Computed values

hafnon (HfSiO<sub>4</sub>), vacant oxygen site (Va<sub>O</sub>), N↑ − N↓ equivalent to 1 μB at q = -1 and 0 μB at q = -2 by HSE06 (remark: one charge is never the lowest (negative U); the spin is unsure; a lower electronic state was found; such barriers missed their lab check, and real ones can be far lower) -> classical electron trapping barrier from configuration-coordinate potential energy curves, defect charge -1 before capture 0.00 eV, non-radiative electron-capture barrier by Marcus theory, starting from charge state -1 0.00 eV
alpha-quartz SiO2 in P3221, Os on Si's site, net spin 3 μB at charge -1 and 2 μB at charge -2, in a metastable form at charge -1 by HISS (remark: such barriers missed their lab check, and real ones can be far lower) -> classical electron trapping barrier from configuration-coordinate potential energy curves, defect charge -1 before capture 0.83 eV, non-radiative electron-capture barrier by Marcus theory, starting from charge state -1 0.35 eV
monoclinic HfO<sub>2</sub>, zirconium–vacancy defect pair (Zr<sub>Hf</sub>–Va<sub>O</sub>), O site, CN = 3 (Hf), d<sub>avg</sub> = 2.08 Å, M = 0 μB (q = +2), 1 μB (q = +1) by DD-r2SCAN (remark: the host also self-traps holes; such barriers missed their lab check, and real ones can be far lower) -> classical barrier for hole capture at charge state +1 (configuration-coordinate diagram) 1.79 eV, Marcus barrier for valence-band hole capture by the +1 charge state 1.52 eV
Si, boron–nickel defect pair (B<sub>Si</sub>–Ni<sub>i</sub>), N↑ − N↓ equivalent to 1 μB at q = 0 and 0 μB at q = -1 by HISS (remark: from an extrapolated curve; such barriers missed their lab check, and real ones can be far lower) -> classical barrier for hole capture at charge state -1 (configuration-coordinate diagram) 0.87 eV
4H-SiC, carbon self-interstitial (C<sub>i</sub>), total magnetic moment 2 μB for q = 0 and 1 μB for q = -1, metastable configuration at q = -1 by HISS (remark: the spin is unsure; such barriers missed their lab check, and real ones can be far lower) -> classical electron trapping barrier from configuration-coordinate potential energy curves, defect charge 0 before capture 0.00 eV, non-radiative electron-capture barrier by Marcus theory, starting from charge state 0 0.00 eV
monoclinic ZnGaInO<sub>4</sub> in #10, gallium–vacancy defect pair (Ga<sub>Zn</sub>–Va<sub>O</sub>), cation-ordered structure, O site coordinated by 2 Ga + 2 Zn, average distance 1.99 Å, total magnetic moment 1 μB for q = +2 and 0 μB for q = +1, metastable configuration for q = +2 by r2SCAN (remark: one charge is never the lowest (negative U); the pair isn't bound at some charges; from an extrapolated curve; such barriers missed their lab check, and real ones can be far lower) -> classical electron trapping barrier from configuration-coordinate potential energy curves, defect charge +2 before capture 0.00 eV
beta-Si<sub>3</sub>N<sub>4</sub>, antimony substitutional on nitrogen (Sb<sub>N</sub>), N sublattice position coordinated by 3 Si atoms, mean separation 1.74 Å, total spin magnetization 1 μB (charge state +3), 0 μB (charge state +2), metastable state of the +2 defect by HISS (remark: it has rearranged away from the named sites; such barriers missed their lab check, and real ones can be far lower) -> classical barrier for hole capture at charge state +2 (configuration-coordinate diagram) 0.00 eV, Marcus barrier for valence-band hole capture by the +2 charge state 0.00 eV
Ge, nitrogen-vacancy complex (N<sub>Ge</sub>–Va<sub>Ge</sub>), N↑ − N↓ equivalent to 1 μB at q = -2 and 0 μB at q = -3 by HSE06 (remark: depends on the cell's size; such barriers missed their lab check, and real ones can be far lower) -> classical electron trapping barrier from configuration-coordinate potential energy curves, defect charge -2 before capture 0.00 eV, non-radiative electron-capture barrier by Marcus theory, starting from charge state -2 0.01 eV
GaN, gallium–nitrogen divacancy (Va<sub>Ga</sub>–Va<sub>N</sub>), N↑ − N↓ equivalent to 1 μB at q = +1 and 0 μB at q = 0 by DD-r2SCAN (remark: such barriers missed their lab check, and real ones can be far lower) -> classical electron trapping barrier from configuration-coordinate potential energy curves, defect charge +1 before capture 0.85 eV, non-radiative electron-capture barrier by Marcus theory, starting from charge state +1 0.90 eV, Marcus barrier for valence-band hole capture by the 0 charge state 0.30 eV
monoclinic ZrO<sub>2</sub>, rhenium substitutional on zirconium (Re<sub>Zr</sub>), N↑ − N↓ equivalent to 1 μB at q = -2 and 0 μB at q = -3 by HISS (remark: one charge is never the lowest (negative U); the spin is unsure; one vibration describes it poorly; such barriers missed their lab check, and real ones can be far lower) -> classical electron trapping barrier from configuration-coordinate potential energy curves, defect charge -2 before capture 0.34 eV, non-radiative electron-capture barrier by Marcus theory, starting from charge state -2 0.12 eV
orthorhombic Si<sub>2</sub>N<sub>2</sub>O in #36, vacant silicon site (Va<sub>Si</sub>), total magnetic moment 0 μB for q = 0 and 1 μB for q = -1, metastable configuration at q = -1 by DD-r2SCAN (remark: one charge is never the lowest (negative U); such barriers missed their lab check, and real ones can be far lower) -> classical electron trapping barrier from configuration-coordinate potential energy curves, defect charge 0 before capture 1.93 eV, non-radiative electron-capture barrier by Marcus theory, starting from charge state 0 1.69 eV, classical barrier for hole capture at charge state -1 (configuration-coordinate diagram) 1.75 eV, Marcus barrier for valence-band hole capture by the -1 charge state 1.37 eV
sapphire (Al<sub>2</sub>O<sub>3</sub>), phosphorus substitutional on aluminum (P<sub>Al</sub>), N↑ − N↓ equivalent to 1 μB at q = -3 and 0 μB at q = -4 by HSE06 (remark: one charge is never the lowest (negative U); an unsure charge correction; such barriers missed their lab check, and real ones can be far lower) -> classical electron trapping barrier from configuration-coordinate potential energy curves, defect charge -3 before capture 0.12 eV, non-radiative electron-capture barrier by Marcus theory, starting from charge state -3 0.10 eV
bixbyite In<sub>2</sub>O<sub>3</sub> in #206, beryllium substitutional on indium (Be<sub>In</sub>), In site, CN = 6 (O), d<sub>avg</sub> = 2.19 Å, M = 1 μB (q = 0), 0 μB (q = -1) by r2SCAN (remark: the same atoms are lower as another defect; such barriers missed their lab check, and real ones can be far lower) -> classical electron trapping barrier from configuration-coordinate potential energy curves, defect charge 0 before capture 0.01 eV
InP, vacant phosphorus site (Va<sub>P</sub>), N↑ − N↓ equivalent to 1 μB at q = 0 and 0 μB at q = -1 by DD-r2SCAN (remark: one charge is never the lowest (negative U); such barriers missed their lab check, and real ones can be far lower) -> classical electron trapping barrier from configuration-coordinate potential energy curves, defect charge 0 before capture 0.00 eV, non-radiative electron-capture barrier by Marcus theory, starting from charge state 0 0.01 eV, Marcus barrier for valence-band hole capture by the -1 charge state 0.19 eV